Calculated properties

With optB88-vdW//r2SCAN+rVV10, we obtain for the reaction [C6H6N]* + Ta(NtBu)(NMe2)3 → NMe2* + [C6H6N]Ta(NtBu)(NMe2)2 (Ta(NtBu)(NMe2)3 = (tert-butylimido)tris(dimethylamido)tantalum) at a full inhibitor layer of aniline (bound by aniline → C6H6N* + ½ H2; 5.4 per nm²) on bare Cu(111) (1.48 nm² cell) (remark: not checked against measurements; a surface atom is drawn up, over an unknown barrier; an inhibitor lifts off the surface, over an unknown barrier; from a constrained structure, not a true saddle; the products lie above the transition state) a transition-state energy relative to the separated reactants of 0.58 eV. Calculations on the reaction O-H* + Zr(NMe2)4 → O-Zr(NMe2)3* + HNMe2 (Zr(NMe2)4 = tetrakis(dimethylamido)zirconium) on disordered RuO2 layer on Ru(0001), with 3.8 OH per nm² (a model of ruthenium's native oxide) (1.57 nm² of surface per supercell) with optB88-vdW//r2SCAN+rVV10 (remark: r2SCAN+rVV10 missed its lab check on barriers; its electronic state is in doubt; one patch of a glass that a learned potential made) yield a transition-state energy relative to the separated reactants of -3.30 eV. With r2SCAN+rVV10, we obtain for the reaction SiH3(NSi2H6) → SiH3* + NSi2H6* at a full inhibitor layer of aniline (bound by aniline → C6H6N* + ½ H2; 4.5 per nm²), less one molecule per cell, on pristine TiN(100) (1.78 nm² of surface per supercell) (remark: not checked against measurements; the top may be a constrained point on the way into the layer) a transition-state energy relative to the separated reactants of -0.52 eV and a ΔETS = ETS(with inhibitor) − ETS(without inhibitor), best site on each surface of 1.34 eV. Calculations on the reaction O-H* + ZnEt2 → O-ZnEt* + C2H6 (ZnEt2 = diethylzinc) at a full inhibitor layer of (dimethylamino)trimethylsilane (bound by SiMe3(NMe2) + H* → SiC3H9* + C2H7N; 2.7 per nm²) on amorphous Al2O3 with 7.2 OH per nm² (1.11 nm² cell) with rev-vdW-DF2//r2SCAN+rVV10 (remark: not checked against measurements; one patch of a glass that a learned potential made; the slab has a lower form) yield a transition-state energy relative to the separated reactants of 0.18 eV, an ETS − EIS, with the adsorbed state as initial state (IS) of 0.80 eV, a ΔETS = ETS(with inhibitor) − ETS(without inhibitor), best site on each surface of 0.60 eV, a ΔEr for forming the adsorbed products from the non-interacting reactants of -1.37 eV and a ΔEr for non-interacting reactants going to non-interacting products of -1.16 eV. With optB88-vdW//r2SCAN+rVV10, we obtain for the reaction Hf(NMe2)4 → C8H23HfN4* + H* (by C-H scission; Hf(NMe2)4 = tetrakis(dimethylamido)hafnium) at a full inhibitor layer of (dimethylamino)dimethyl(3,3,3-trifluoropropyl)silane (bound by SiMe2(C2H4CF3)(NMe2) → SiC6H13NF3* + CH3*; 1.3 per nm²) on bare W(110) slab (1.48 nm² of surface per supercell) (remark: not checked against measurements; an unconfirmed saddle; the inhibitors move aside, over an unknown barrier) a transition-state energy relative to the separated reactants of -0.70 eV, an ETS − EIS, with the adsorbed state as initial state (IS) of 0.69 eV and a ΔETS = ETS(with inhibitor) − ETS(without inhibitor), best site on each surface of 2.23 eV. Calculations on the reaction MoO2Cl2 → MoOCl2* + O* at a full inhibitor layer of (dimethylamino)trimethylsilane (bound by SiMe3(NMe2) → SiC5H14N* + ½ H2; 2.0 per nm²) on bare Rh(111) slab (0.99 nm² of surface per supercell) with rev-vdW-DF2//r2SCAN+rVV10 (remark: not checked against measurements; its electronic state is in doubt; r2SCAN+rVV10's magnetism here may be an artefact; the inhibitors move aside, over an unknown barrier) yield a transition-state energy relative to the separated reactants of -0.35 eV, an ETS − EIS, with the adsorbed state as initial state (IS) of 1.31 eV, a ΔETS = ETS(with inhibitor) − ETS(without inhibitor), best site on each surface of 0.73 eV and a ΔEr for forming the adsorbed products from the non-interacting reactants of -1.25 eV. Calculations on the reaction Mo(CO)6 → Mo(CO)5* + CO at a full inhibitor layer of (dimethylamino)dimethyl(octyl)silane (bound by SiMe2(nOct)(NMe2) + H* → SiC10H23* + C2H7N; 2.8 per nm²), less one molecule per cell, on amorphous SiO2 with 4.1 OH per nm² (1.45 nm² cell) with HSE06-D3(BJ)//r2SCAN+rVV10 (remark: not checked against measurements; one patch of a glass that a learned potential made; the reference layer relaxed to a lower form; the slab has a lower form) yield a transition-state energy relative to the separated reactants of 0.96 eV, an ETS − EIS, with the adsorbed state as initial state (IS) of 1.51 eV, a ΔETS = ETS(with inhibitor) − ETS(without inhibitor), best site on each surface of 0.71 eV, a ΔEr for forming the adsorbed products from the non-interacting reactants of 0.31 eV and a ΔEr for non-interacting reactants going to non-interacting products of 0.49 eV. With ωB97M-V//r2SCAN+rVV10, we obtain for the reaction O-H* + HfCp(OMe)3 → O-Hf(C5H5)(OMe)2* + MeOH (HfCp(OMe)3 = (cyclopentadienyl)trimethoxohafnium) at a full inhibitor layer of butanethiol (bound by BuSH + OH* → C4H9S* + H2O; 3.3 per nm²) on amorphous HfO2 with 6.7 OH per 100 Å² of surface (1.19 nm² of surface per supercell) (remark: not checked against measurements; a surface atom is drawn up, over an unknown barrier; an unconfirmed saddle; one patch of a glass that a learned potential made) a transition-state energy relative to the separated reactants of 0.33 eV, an ETS − EIS, with the adsorbed state as initial state (IS) of 1.16 eV and a ΔETS = ETS(with inhibitor) − ETS(without inhibitor), best site on each surface of 2.38 eV.